First-principles data

When W₂Se₃Te (space group P3m1) (uniaxial strain ∥ [112̄0]: -2%) is calculated with optB88-vdW, the calculated band gap is 0.90 eV.
We ran r2SCAN+rVV10 on CuFeSeTe (space group Pmm2) (constrained to the MnFeSeTe lattice) and found that its calculated band gap is 0.00 eV.